orthorhombic TiB (Pnma), r²SCAN geometry, b < c < a setting | r2SCAN | ballistic conductance per area (across the (111) plane): 0.851 ×10¹⁵ S/m²
ZnMe2 adsorbed on bare C54-TiSi2(001), molecularly adsorbed at 0.64 per nm² | rev-vdW-DF2 (remark: the thin slab distorts; the surface is metastable, as it has a lower form) | shortest bond from adsorbate Zn to surface Ti: 2.80 Å
gas-phase dissociation SnCl4(thf)⁻ (in loosely held pieces) → SnCl4⁻ + THF, thf: tetrahydrofuran | ωB97M-V//ωB97X-D3(BJ) (remark: not checked against measurements) | dissociation energy at 0 K: 0.32 eV
free pair of neutral helium and tellurium atoms, pair energy minus the sum of the isolated-atom energies, lowest state found | scalar-relativistic MP2 (remark: not checked against measurements) | interaction energy (0.1 Å apart): 6963.7 eV | interaction energy (0.125 Å apart): 4811.9 eV | interaction energy (0.15 Å apart): 3514.2 eV | interaction energy (0.2 Å apart): 2099.0 eV | interaction energy (0.25 Å apart): 1354.8 eV | interaction energy (0.3 Å apart): 905.6 eV
Si(100)-(2×1), with one OH and one H on each dimer, and every OH on the same side of the row, recoil ejection of Si(OH) from the surface, surface-normal impulse toward the vacuum on all of Si(OH), linked to the slab by 3 Si–Si bonds, its Si located 2.04 Å below the uppermost atom, 1.18 nm² cell at 0 K | r2SCAN+rVV10 on r2SCAN geometries (remark: the same calculation in r2SCAN missed its lab check on differences between elements' cohesive energies) | frozen-atom removal energy (to take neutral Si(OH) far away with every atom frozen): 6.52 eV
Pca2_1 ZrO$_2$ (011) slab in vacuum (8 cation layers), polar c axis, 1 O replaced by N on the positive surface and as many H⁺ adsorbed on the negative surface per 38 Å² cell | r2SCAN+rVV10 (remark: not checked against measurements) | mean bond length of O bound to 2 cations (at the polarization's positive face): 2.01 Å | mean Bader charge of O bound to 2 cations (at the polarization's positive face): -1.28 e | mean bond length of O bound to 3 cations (at the polarization's positive face): 2.14 Å | mean Bader charge of O bound to 3 cations (at the polarization's positive face): -1.32 e
polar orthorhombic (Pca21) ZrO2 with Ta on 3.12% of the cation sites and N on 1.56% of the anion sites, stress-free, one quasi-random Zr31TaO63N cell, uniform polarization reversal with the polar and spacer layers swapping roles | r2SCAN (remark: not checked against measurements; another path to the same state is lower) | switching barrier: 74.0 meV per formula unit
free pair of neutral carbon and indium atoms, lowest state found, impact parameter b = 0, vs. E$_{cm}$ | scalar-relativistic Hartree-Fock (remark: not checked against measurements) | distance of closest approach (at 1 eV): 1.697 Å | distance of closest approach (at 3 eV): 1.599 Å | distance of closest approach (at 10 eV): 1.391 Å | distance of closest approach (at 30 eV): 1.130 Å | distance of closest approach (at 100 eV): 0.848 Å | distance of closest approach (at 300 eV): 0.632 Å